Calculated properties

OH-terminated α-cristobalite SiO<sub>2</sub>(101) bearing 4.9 single Si–OH groups per square nanometer, surface O atom (bonded to Si, and to Ni of the adsorbate; level with the adsorbate-free surface's top heavy atom) beside the adsorbed product of the step O-H* + NiCp2 → O-Ni(C5H5)* + CpH, 0.61 nm⁻² coverage / PBEsol ΔSCF on r²SCAN+rVV10 geometries (remark: its lab check passed, but had no case like this; the product may have lower forms) / E<sub>B</sub>(O 1s) (adsorbate-free surface E<sub>vac</sub> = 0, calibrated to one experimental line): 536.76 eV / ΔE<sub>B</sub>(O 1s) relative to the substrate line: -1.19 eV
HCHO* decomposition to HCO* and H* on the (110) face of molybdenum carrying 2.3 acetylacetonate groups per square nanometer, 1.75 nm² cell, acac: acetylacetonate / RPBE//rev-vdW-DF2 (remark: the layer rearranges into a higher form than its reference, and a lower one may exist; the layer has a lower arrangement that the search missed) / E<sub>a</sub>,rev (from separately adsorbed products): 0.59 eV
oxygen interstitial near the heterointerface of an amorphous HfO<sub>2</sub> film on amorphous Al<sub>2</sub>O<sub>3</sub>, amorphous Al<sub>2</sub>O<sub>3</sub> side of interface 1, depth 1.9 Å, bound to 1 Al and 2 Hf in the +2 charge state, 2 Al and 1 Hf in the -2 state / HSE06 (remark: one site in one model; the defect moves or rebonds away from this site; its depth differs with its charge) / total spin magnetization in charge state -2: 0.00 μB / O–Al bond length, the shortest bond of the O atom, in charge state -2: 1.744 Å / intrinsic atomic orbital charge, O atom, q = -2: -0.84 e
Si-N bond breaking by aqueous NH<sub>4</sub>⁺/HF<sub>2</sub>⁻ etchant in the Si nitride model cluster Si(NH<sub>2</sub>)F<sub>2</sub>-N(SiH<sub>3</sub>)<sub>2</sub>, 3 more waters included explicitly, 1 mol dm⁻³ etchant with its components already associated, proceeds associatively / ωB97M-V/SMD//B3LYP-D4 (remark: this method missed its lab check; probably overstates the barrier, as another protonated group would leave first; ωB97M-V's Si-N barriers are far below those from measured etch rates) / overall free-energy barrier ΔG‡ (25 °C, largest climb from the reactants or any earlier minimum): 41.8 kJ mol⁻¹ / log10 of the Eyring rate constant per bond (s⁻¹) at 25 °C and 1 M preassociated etchant: 5.5
second intermediate in the aqueous cleavage of the Ge-Ge bond of Ge(OGeH3)3-GeH3 (a cluster model of germanium under its native oxide) by HF, 3 further explicit waters, etchant at 1 mol/L, associative path; at this point: with the bond broken and a new group on the center / B3LYP-D4/C-PCM / germanium–germanium separation along the bond to the leaving group: 4.482 Å / interatomic distance between Ge and F in the new bond: 1.768 Å / new bond–leaving group bond angle: 163 deg
MoSi2 in I4/mmm, dissolved Re, rich limits set by the pure elements or spontaneous vacancies, ignoring other compounds / PBEsol on r²SCAN geometries (remark: the same calculation in r2SCAN missed its lab check; may not be converged with the cell's size; this route is in doubt) / equilibrium activation energy for diffusion by the Mo vacancy mechanism, relative to its most stable site (Mo-rich limit): 10.11 eV / equilibrium activation energy Q for diffusion via Mo vacancies in the Si-rich limit, measured from its lowest-energy site: 8.30 eV
GaAs (gallium(III) arsenide), complex formed by arsenic-site sulfur and the hydrogen interstitial, charge 0, atom: Ga with 1 H at 1.61 Å and 3 As at 2.42 Å, 1.6 Å from the defect / r²SCAN ΔSCF (remark: such values missed their lab check, which had only other elements; one k-point can split like atoms by about 0.3 eV) / Ga 2p core-level binding energy shift from the defect-free crystal: -0.45 eV / initial-state term of ΔE<sub>B</sub>(Ga 2p) (defective minus perfect crystal): -0.43 eV / final-state term of the Ga 2p CLS (referenced to the defect-free bulk): -0.02 eV
V_N–O complex near the Si<sub>3</sub>N<sub>4</sub>/polar GaN interface, 1.5 Å inside the a-Si<sub>3</sub>N<sub>4</sub> layer, measured from interface 1 with the Ga-face (0001) of GaN / r²SCAN (remark: one site in one model; the defect moves or rebonds away from this site; not checked against measurements) / passivation reaction energy E<sub>r</sub> (products minus reactants) using O<sub>2</sub> molecules as the reference, with the Fermi level halfway between the GaN band edges: -5.12 eV / passivation reaction energy (negative if exothermic) from H2O, releasing H2 (Fermi level at mid-gap of GaN): -2.64 eV
InN (indium(III) nitride), nitrogen-site arsenic, defect charge q = 0, n<sub>def</sub> = 1 × 10^20 cm^-3, orientation-averaged / PBEsol (partly with r²SCAN force constants) + T-matrix and Boltzmann transport (remark: the same calculation in r2SCAN missed its lab check; the host's gap nearly or wholly closes in this functional) / κ<sub>lat</sub> at 300 K with the defects modeled as pure mass disorder: 90.8 W/(m·K) / lattice thermal conductivity at 300 K with defect scattering from force-constant changes only: 59.2 W/(m·K)
non-crystalline Sc<sub>2</sub>O<sub>3</sub>, one N2 molecule, lowest-energy solute site in one amorphous cell, centred 1.29 Å from the nearest atom of the solute-free host, minimum solute–host separation r(N–Sc) = 2.36 Å / rev-vdW-DF2 on r²SCAN+rVV10 geometries (remark: not checked against measurements; a learned potential made the glass; bonds of the glass change; for the intact gas, which may also react with the glass) / dissolution energy (referenced to the free gas, negative if favorable): 1.89 eV
a-InGaO (In:Ga = 1:2), Ga atom (bonded to 4 O; 3.15 Å from the defect) at interstitial H (charge -1; as H on metal; nearest metals Ga at 1.8 Å, In at 2.0 Å, In at 2.7 Å, Ga at 3.2 Å and In at 3.4 Å) / r²SCAN (remark: such values missed their lab check; a learned potential made the glass; usually not the lowest form at this charge) / gallium-71 quadrupolar coupling C_Q: 24.8 MHz / electric-field-gradient (EFG) asymmetry η: 0.54
sapphire (aluminium oxide), aluminum-site nickel, charge 0, spin 1/2, about C1 symmetry, nucleus: O with 3 Al at 1.85 to 1.96 Å and 1 Ni at 1.98 Å, 1.98 Å from the atom with the most spin / PBEsol on HSE06 geometries / isotropic ¹⁷O HFCC: -34.4 MHz / A<sub>dip</sub>(¹⁷O) (A∥ = A<sub>iso</sub> + 2A_dip): -11.1 MHz / nuclear quadrupole coupling constant of ¹⁷O: 2.61 MHz / N↑ − N↓ in the atom's Voronoi cell: 0.061 electrons
the reaction Al(CH3)2Cl* → Al(CH3)Cl* + CH3* on Al/Sc-terminated Al3Sc(111) precovered with 7.7 Br per nm², 1.16 nm² cell / optB88-vdW//rev-vdW-DF2 (remark: the same calculation in rev-vdW-DF2 missed its lab check on clean surfaces' barriers; it binds differently on the clean surface) / TS energy shift, covered minus clean surface, gas-referenced: 2.31 eV
Zn adatom on bare TaC(100) / r²SCAN+rVV10 (remark: this method missed its lab check on metal adatoms) / ΔE<sub>ads</sub> from the free atom (negative = exothermic): -0.673 eV
amorphous SiO<sub>2</sub> capacitor with TiN(001) electrodes and 1.7 excess O atoms per nm², O vacancy (2.0 Å into the amorphous SiO2 from the electrode's outer plane; nearest its centre are Si at 1.3 Å, Si at 1.4 Å and Ti at 2.2 Å) in a stack / PBEsol on r²SCAN geometries (remark: atoms' shifts narrowly missed their lab check; one small model of the interface) / defect-induced N 1s BE shift in the initial-state approximation (one atom, 2.5 Å from the defect center): 0.11 eV / mean defect-induced chemical shift of the oxygen 1s binding energy (initial state, 2 atoms at 2.6 Å from the defect centre): -0.10 eV / defect-induced N 1s BE shift in the initial-state approximation (one atom, 2.8 Å from the defect center): 0.04 eV / defect-induced O 1s BE shift in the initial-state approximation (one atom, 3.0 Å from the defect center): -0.10 eV / mean defect-induced chemical shift of the nitrogen 1s binding energy (initial state, 2 atoms at 3.1 Å from the defect centre): -0.01 eV / defect-induced Si 2p BE shift in the initial-state approximation (one atom, 3.1 Å from the defect center): -0.07 eV
rutile SnO2 in P42/mnm, interstitial Li, charge +1, no free-carrier scattering, averaged over directions / r²SCAN + T-matrix and Boltzmann transport (remark: this method missed its lab check on dopants that give free carriers; the defect's scattering is probably a little low) / concentration of defects at which the phonon thermal conductivity at 300 K falls by 10%: 5.8e+19 cm^-3 / concentration of defects at which the phonon thermal conductivity at 300 K falls by 50%: 9.7e+20 cm^-3
rutile GeO2 in P42/mnm, Al on Ge's site next to Al on Ge's site, charge 0, spin 1, about Cs symmetry, nucleus: Ge with 6 O at 1.83 to 1.97 Å, 1.97 Å from the atom with the most spin / DD-PBE0 on HSE06 geometries (remark: the isotropic part lacks core polarization) / ⁷³Ge Fermi contact hyperfine interaction: 4.12 MHz / b(⁷³Ge) (hyperfine tensor with A∥ = a + 2b): 0.15 MHz
a bilayer of H-MoSTe (S-Mo-Te from the bottom) in AbA BcB stacking, sites lettered from the bottom, anions in capitals / rev-vdW-DF2 (remark: not checked against measurements; rough, as the gap is nearly or fully closed) / vacuum-aligned VBM (upper-side vacuum): -3.574 eV / conduction band edge E<sub>c</sub> relative to the vacuum level on the upper side: -3.528 eV
monoclinic ZrO2 in P21/c, Ga on Zr's site next to Si on Zr's site, charge 0, spin 1/2, about C1 symmetry, nucleus: Ga with 6 O at 1.92 to 2.10 Å, part of the defect, 4.93 Å from the atom with the most spin / r²SCAN on HSE06 geometries (remark: a lower, rearranged state exists) / ⁶⁹Ga quadrupolar coupling constant C<sub>Q</sub>: 20.1 MHz / N↑ − N↓ in the atom's Voronoi cell: 0.000 electrons
O interstitial in amorphous Ga-Zn-O (Ga:Zn = 1:1), at a site where it rests at charge 0 as a peroxide ion, with O bonded to Zn at 1.96 Å, Zn at 2.07 Å, and O bonded to Zn at 2.03 Å, Zn at 2.16 Å, Zn at 2.19 Å, Zn at 2.42 Å, Fermi level at the conduction band minimum, against ½O2 / HISS (remark: a learned potential made the glass; not checked against measurements, and a related check on crystals missed; a single hole may be bound too weakly; one site in one model; may include the glass's own relaxation; a lower form of another sort isn't counted) / formation energy of the defect in the -1 charge state: -0.59 eV
AlN (aluminum nitride), complex formed by nitrogen-site sulfur and aluminum-site titanium, most stable geometry for each charge state / DD-r²SCAN (remark: the pair may not be bound; not checked against measurements) / (2+/+) CTL above the VBM: 2.96 eV / linear pressure coefficient of ε(+2/+1) − E<sub>VBM</sub>: 9 meV/GPa / pressure derivative of the (+2/+1) level depth below the conduction-band minimum: 35 meV/GPa
RhSi in Pnma, Mg on Rh's site / optB86b-vdW on r²SCAN geometries (remark: not checked against measurements) / defect formation energy of dissolved Mg, chemical potentials fixed by bulk Mg and bulk Rh: 1.87 eV
GaP (gallium(III) phosphide), complex formed by phosphorus-site oxygen and gallium-site zinc, charge -1, spin 1/2, about Cs symmetry, nucleus: Ga with 3 P at 2.38 to 2.39 Å, with the most spin / HSE06 (remark: this charge is never the stable one) / N↑ − N↓ in the atom's Voronoi cell: 0.386 electrons / net s-electron spin within the atom's projector augmented-wave sphere: 0.139 electrons / l = 1 component of the spin population in the atom's PAW sphere: 0.184 electrons / d contribution to the site's PAW-sphere spin magnetisation: -0.003 electrons
I* on Ni-terminated delta-Ni<sub>2</sub>Si(100), axes b < a < c, pre-covered by 13.4 Si*/nm², surface cell area 1.05 nm² / rev-vdW-DF2 (remark: this method missed its lab check on clean surfaces; the surface itself rearranges) / chemisorption or physisorption energy (negative if bound): -2.82 eV / ΔΔE_ads vs. clean surface (positive = weaker binding): 0.30 eV
the gas-phase oxidative addition Ru(cod)(CO)2 + CH3OH → RuH(CH3O)(cod)(CO)2, cod: 1,5-cyclooctadiene / PBE0-D3(BJ)//ωB97X-D3(BJ) (remark: the same calculation in ωB97M-V missed its lab check on transition metals' reaction enthalpies) / molar reaction enthalpy Δ<sub>r</sub>H at T = 298 K: -19.5 kJ mol⁻¹
cyclo[CCHCH<sub>2</sub>CH<sub>2</sub>CHCHCHCH]* dissociating to cyclo[CCHCH<sub>2</sub>CHCHCHCHCH]* + H* on the θ-phase CuAl<sub>2</sub>(101) surface with Al/Cu termination / r²SCAN+rVV10//rev-vdW-DF2 (remark: the same calculation in rev-vdW-DF2 missed its lab check; the barrier may be too low, as DFT didn't follow the whole path) / activation energy (E<sub>a</sub>) relative to the adsorbed reactant state: 1.33 eV
O vacancy with 2 N in place of 2 O beside it near the interface of monoclinic HfO2(001) on amorphous SiO2, within monoclinic HfO<sub>2</sub>, 0.2 Å away from interface no. 1 / HSE06 (remark: one site in one model; involves a charge at which two N have bonded as N2 or its anion; the defect moves or rebonds away from this site) / total spin magnetization in charge state +2: 0.00 μB
ordered Hf<sub>0.5</sub>Zr<sub>0.5</sub>O<sub>2</sub> in P-1, #2, zirconium-site tungsten, atomically ordered alloy / r²SCAN (remark: the spin is unsure; this charge state isn't settled) / on-site magnetic moment of W in the +1 charge state, integrated over the PAW sphere: 0.85 μB / on-site magnetic moment of W in the 0 charge state, integrated over the PAW sphere: 1.65 μB / on-site magnetic moment of W in the -3 charge state, integrated over the PAW sphere: 0.76 μB
gaseous IrI(CO)2, name: dicarbonyliodoiridium / G0W0@ωB97X-D3(BJ)//ωB97X-D3(BJ) (remark: not checked against measurements) / ionization energy of occupied level 13, counted from the highest, degenerate levels grouped: 21.2 eV / ionization energy of occupied level 14, counted from the highest, degenerate levels grouped: 35.4 eV
third transition state in the aqueous cleavage of the Ti-N bond of Ti(OH)3-NHTi(OH)3 (a cluster model of the oxidised surface of a nitride of Ti) by HO2⁻ (keeping its O-O bond), 3 further explicit waters, etchant at 1 mol/L, a path on which the metal first binds the new group; at this point: H transfer / ωB97M-V/SMD//B3LYP-D4 / Ti-N WBO (bond to leaving group): 0.44 / net atomic charge of the titanium centre from intrinsic atomic orbitals: 1.46 e / net atomic charge of the leaving N from IAO population analysis: -0.95 e
perovskite BaTiO3 with 1 Sc for Ti and 1 F for O in 8 formula units, lowest arrangement found, stress-free, space group Cm, pseudocubic axes a ≤ b ≤ c, single domain at 0 K and fixed strain / r²SCAN+rVV10 with PBEsol's Born charges and ε∞ (remark: this method missed its lab check; the cell is polar, so this may be a frozen ferroelectric's response) / Tr(ε<sub>static</sub>)/3: 43.3 / static relative permittivity along the a axis: 50.6 / zero-frequency dielectric constant for E ∥ b: 50.6 / static relative permittivity along the c axis: 28.7
a-InZnO (In:Zn = 5:1), In atom (bonded to 5 O; 3.40 Å from the defect) at an O vacancy holding two H (charge 0; as two H on metals; the missing O was bonded to 2 In and 1 Zn; nearest metals Zn at 1.9 Å, In at 2.2 Å, In at 2.4 Å, Zn at 3.2 Å and In at 3.4 Å) / r²SCAN (remark: not checked against measurements; a learned potential made the glass; the structure isn't a minimum in HSE06; with the core hole its sign may differ) / ΔE<sub>B</sub>(In 1s, initial state) with respect to the pristine-film In average: 0.27 eV / In 1s binding energy shift in the initial-state approximation, relative to the same atom without the defect: -0.04 eV